DFT results

| Formula | Symmetry | System | Method | Result |
|---|---|---|---|---|
| Al7 Co5 Ni2 | C2/m | - | r2SCAN | density of states N(E) averaged over approximately E_F ± 0.4 eV 0.333 states/eV per atom; spin polarization near the Fermi level 36.26 %; maximum site-projected spin moment 0.804 μ_B |
| InGa5N5As | Cm | Sn substituting for Ga (site 2 of 5), 1 in 15 | mBEEF | density of states N(E) averaged over approximately E_F ± 0.4 eV 0.069 states/eV per atom |
| Al1 Au1 Cu2 S4 | I4̄2m | neutral vacant Al site, 32 atoms per supercell | HSE06 | density of states N(E) averaged over approximately E_F ± 0.4 eV 0.513 states/eV per atom |
| Cr1 Ir5 Mo2 | Amm2 | neutral Mo-on-Ir antisite defect (site 2 of 3), 32 atoms per supercell | r2SCAN+rVV10 | density of states N(E) averaged over approximately E_F ± 0.4 eV 0.691 states/eV per atom |
| Ta3Nb3In2 | I4mm | - | HSE06 | density of states N(E) averaged over approximately E_F ± 0.4 eV 0.437 states/eV per atom; energy of mixing ΔE_mix (reference states: Ta₃In and Nb₃In, both in space group P4/mmm) -5.328 meV/atom |
| Al8 Ca1 Sr3 | R3m | K replacing Sr (next to 12 Al, 3 Ca and 1 Sr), 1 out of 12 | PBEsol | density of states N(E) averaged over approximately E_F ± 0.4 eV 0.538 states/eV per atom |
| C4 O1 Zr8 | P4̄m2 | neutral vacant C site (site 1 of 3), 26 atoms per supercell | HSE06 | density of states N(E) averaged over approximately E_F ± 0.4 eV 0.395 states/eV per atom |
| Co1 Fe2 Mn2 | Cm | - | HSE06 | density of states N(E) averaged over approximately E_F ± 0.4 eV 0.940 states/eV per atom |
| LaPt5Sb | P-1 | neutral Pt vacancy (11-fold site), 42-atom cell | PBEsol | density of states N(E) averaged over approximately E_F ± 0.4 eV 0.540 states/eV per atom |
| MoSi2-type Ti₂Pd | - | La replacing Ti, doped with 25% lanthanum | HLE17 | density of states N(E) averaged over approximately E_F ± 0.4 eV 1.314 states/eV per atom |
| Ni4 U1 Zn1 | F4̄3m | neutral U-on-Zn antisite defect, 24 atoms per supercell | MS1 | density of states N(E) averaged over approximately E_F ± 0.4 eV 1.195 states/eV per atom; spin polarization near the Fermi level 23.29 %; total spin magnetic moment of the cell 7.019 μ_B; maximum site-projected spin moment 1.700 μ_B |
| As2 Ba2 Mn1 O2 Zn2 | I4/mmm | neutral vacant Zn site, 36 atoms per supercell | HSE06 | density of states N(E) averaged over approximately E_F ± 0.4 eV 0.127 states/eV per atom; spin polarization near the Fermi level 31.01 %; total spin magnetic moment of the cell 18.68 μ_B; maximum site-projected spin moment 4.141 μ_B |